{"compound": "non-crystalline Si3N4 with areal densities of 4.3 fluorine atoms/nm² and 4.3 NH groups/nm²", "system": "etch step F2(g) → F (on a further H) + F (on a further Si), with the surface's N-Si and Si-N and N-H and Si-N parted, which frees HF, with the surface's N-Si, N-Si and N-N formed (the first reaction of F2 near the Si-N back bond (to *NH) of (*N)2(*NH)SiF), at a site with one Si that starts bonded to F at 1.59, N at 1.69, N at 1.80 and N at 1.84 Å, 1.16 nm² cell", "method": "HSE06-D3(BJ)//r2SCAN+rVV10", "remark": "not checked against measurements; its edge-sharing tetrahedra may be unusually reactive; one patch of a glass that a learned potential made; one site of one small amorphous model; other bonds change too; the surface is metastable, as it has a lower form", "ΔE_rxn from isolated reactants to product [eV]": -3.47}
{"compound": "gaseous PhNHMe", "system": "name: N-methylaniline", "method": "G0W0@ωB97X-D3(BJ)//ωB97X-D3(BJ)", "remark": "not checked against measurements", "binding energy of occupied level 17, counted from the highest, with levels of like energy grouped [eV]": 22.0, "binding energy of occupied level 18, counted from the highest, with levels of like energy grouped [eV]": 23.4, "binding energy of occupied level 19, counted from the highest, with levels of like energy grouped [eV]": 25.9, "binding energy of occupied level 20, counted from the highest, with levels of like energy grouped [eV]": 28.8}
{"compound": "the gas-phase silylation Rh(hfac)(CO)2 + SiH2Cl2 → Rh(SiHCl2)(CO)2 + Hhfac", "system": "Hhfac: hexafluoroacetylacetone (enol), hfac: hexafluoroacetylacetonate", "method": "transition-state theory with Eckart tunneling on ωB97M-V//ωB97X-D3(BJ)", "remark": "not checked against measurements", "high-pressure-limit log₁₀(reaction efficiency per collision) at 100 °C": -18.0, "high-pressure-limit log₁₀(reaction efficiency per collision) at 200 °C": -15.3, "high-pressure-limit log₁₀(reaction efficiency per collision) at 300 °C": -13.6, "high-pressure-limit log₁₀(reaction efficiency per collision) at 400 °C": -12.3}
{"compound": "(2×1) Si(100) dimer surface with NH2–dimer–H units, NH2 consistently on the same side of the row", "system": "recoil ejection of Si from the surface, kick along the outward normal to Si, 4 Si-Si bonds to the surface, 3.49 Å below the highest atom, 1.18 nm² cell at 0 K, one trajectory at 13.48 eV recoil", "method": "r2SCAN molecular dynamics", "net potential-energy increase ΔE_p after 5.71 fs [eV]": 1.62, "net potential-energy increase ΔE_p after 12.06 fs [eV]": 4.30, "net potential-energy increase ΔE_p after 18.11 fs [eV]": 5.43, "net potential-energy increase ΔE_p after 26.26 fs [eV]": 6.52, "net potential-energy increase ΔE_p after 34.95 fs [eV]": 7.21, "net potential-energy increase ΔE_p after 45.81 fs [eV]": 7.64}